{"formula": "Cd5SSe4", "sg": "R3m", "xc": "SevenNet-l3i5+D3(BJ) (machine-learned potential)", "formation energy per atom [eV/atom]": -0.58}